Computed values

CuGaSiSe4 (space group I-4), Zn incorporated on the Ga sublattice, 1 out of 5; r2SCAN; lattice parameter a 5.636 Å; unit-cell parameter c 10.26 Å; mean dopant–neighbour distance over the 4 closest atoms 2.448 Å; volumetric strain based on volume per atom 0.081 %
Al4B3P3As4 (space group R3m); RS-DDH; calculated maximum bandgap in the neighbourhood of the Fermi energy 1.193 eV; calculated HOMO-LUMO gap 1.193 eV
Sc4GeBiTe2 (space group P2/m); r²SCAN+SOC; calculated bandgap 0.00 eV
ScCuOS (space group P4/nmm); LDA; harmonic average of the effective mass of holes over crystal directions 0.687 m₀
(101)-oriented AuAg2S2 surface (space group I4/mmm), 3.6 Å thick film; PBEsol; density of electronic states g(E) within roughly 0.2 eV on either side of the Fermi level 0.290 states/eV per atom
AgCuGa2Se2Te2 (space group C2), Sb incorporated on the Te sublattice, 1 out of 10; PBEsol; calculated HOMO-LUMO gap 0.000 eV
MgYAu4Zn2, (11-20) film, around 9 angstroms thick, outermost gold swapped out for copper; r2SCAN; calculated bandgap 0.00 eV
BaIn3Bi2 (space group C2/m), (110) surface, 5.3 Å film; PBEsol; density of electronic states g(E) within roughly 0.2 eV on either side of the Fermi level 0.367 states/eV per atom
PtSe (space group R-3m); r²SCAN+D3(BJ); density of electronic states g(E) within roughly 0.4 eV on either side of the Fermi level 0.493 states/eV per atom
ordered Ta0.5Nb0.5Mo (space group Cmm2); r2SCAN; density of electronic states g(E) within roughly 0.2 eV on either side of the Fermi level 0.677 states/eV per atom; mean Fermi speed 5.963 10⁵ m/s
Sb2Te5, neutral Sb on the Te site (4-fold site) in a sheet, 35-atom supercell, Sb-rich conditions; PBEsol; ΔEf 0.60 eV
(110)-oriented MgYPt2 surface (space group Fm-3m), 7.0 Å thick film; mBEEF (remark: doubtful); density of electronic states g(E) within roughly 0.2 eV on either side of the Fermi level 0.277 states/eV per atom
ordered In0.4Ga0.6As0.4Sb0.6 (space group Cm), Sn incorporated on the As sublattice (next to 4 Ga), 1 out of 6; HSE06; calculated maximum bandgap in the neighbourhood of the Fermi energy 0.305 eV; calculated HOMO-LUMO gap 0.000 eV
Ba9In4 (space group P-1); PBEsol; density of electronic states g(E) within roughly 0.4 eV on either side of the Fermi level 1.135 states/eV per atom
SiAsS, sheet; r2SCAN; valence band maximum below the vacuum level 5.75 eV
(100)-oriented Na2TlPS4 surface (space group I-42m), 7.0 Å thick film; PET-OMat-S (machine-learned potential); E_surf 0.21 J/m^2
Co2AuTe4 (space group I4_1/amd), neutral O in an interstitial position, calculated in a cell of 28 atoms; PBEsol; density of electronic states g(E) within roughly 0.4 eV on either side of the Fermi level 0.419 states/eV per atom
Na4CdAs2 (space group R-3m); LDA (remark: doubtful: it includes the strain energy of another functional's geometry); ΔHf -0.38 eV per atom
Fe3Al (space group P4/mmm); LDA; density of electronic states g(E) within roughly 0.4 eV on either side of the Fermi level 1.071 states/eV per atom; spin polarization near the Fermi level -19.87 %; largest on-site spin moment 2.393 Bohr magnetons; vs measured: Fe3Al (Fm-3m): ordered moment = 2.2 μB (for Fe, Fe site with eight Fe neighbours)
Sn4Cd5PbSe2Te8 (space group Amm2); PBEsol; ΔHf -0.30 eV per atom
CaGaAlS4 (space group C2/c), Sn incorporated on the Ga sublattice, 1 out of 6; r2SCAN; substitutional energy 1.70 eV
ordered Mg0.4Cd0.4Zn0.2S (space group Imm2); MACE-MPA-0+D3(BJ) (machine-learned potential); Hill shear modulus 18.05 GPa; Hill-averaged Young's modulus 49.39 GPa; Poisson's ratio (Hill) 0.368; longitudinal sound velocity vl (polycrystalline) 4.883 km/s; polycrystalline shear wave velocity 2.232 km/s; Debye temperature from elastic constants 263.8 K
FeCo4Ni4 (space group I4/mmm), (001) surface, 6.9 Å film; LDA (remark: doubtful: it includes the strain energy of another functional's geometry); E_surf 3.43 J/m^2
ZrCo4Ge6 (space group I-42m); SevenNet-l3i5 (machine-learned potential) (remark: without LO-TO splitting); highest phonon wavenumber at q = 0 (without LO–TO splitting) 298 cm^-1
HfNi2Si2 (space group P4/nmm); HISS; calculated bandgap 0.00 eV
CrB-type ZrAl (space group Cmcm); PBEsol; density of electronic states g(E) within roughly 0.4 eV on either side of the Fermi level 0.829 states/eV per atom
PtZn3 (space group Pm-3m); r2SCAN; density of electronic states g(E) within roughly 0.4 eV on either side of the Fermi level 0.273 states/eV per atom
Mg5Ni3O8 (space group R-3m); PBEsol; largest on-site spin moment 1.529 Bohr magnetons
(10-10)-oriented PdPtSb2 surface (space group P-3m1), 7.1 Å thick film; LDA; electron work function 4.83 eV
ordered Hf0.75Ti0.25SSe (space group P-3m1), neutral O in an interstitial position, 36-atom host supercell, chemical potentials taken from the elemental phases; r2SCAN (remark: doubtful: it includes the strain energy of another functional's geometry); ΔEf -1.40 eV
Al6PAsSb4 (space group P1), B substituting for Al (site 6 of 6), 1 in 24; SOGGA11; substitutional energy 2.23 eV
Ti2CSi (space group P6_3/mmc), Ga incorporated on the Si sublattice, x_Ga = 12.5%; PBEsol; density of electronic states g(E) within roughly 0.4 eV on either side of the Fermi level 0.365 states/eV per atom